Calculated properties

r2SCAN+SOC run on TaMo (100) (space group C2/m), 4.0 Å thick film finished: work function = 4.18 eV
r2SCAN meta-GGA run on hcp Ni (space group P63/mmc), (10-11) surface, 3.7 Å film finished: work function = 4.92 eV [experiment: Ni (Fm-3m): work function = 5 eV (approximate value, photoelectric)]